Calculated properties

formula  symmetry  theory  mean atomic volume [Å³/atom]
scandium yttrium aluminum nitride ScY2Al3N6  P3m1  PBEsol  13.4